With PBE, we obtain for K$_2$PtO$_3$ in C2/m an average volume per atom of 14.6 Å3/atom.

Calculations on Cs5SeI3 in P63cm with r2SCAN+rVV10 yield an average volume per atom of 51.7 Å3/atom.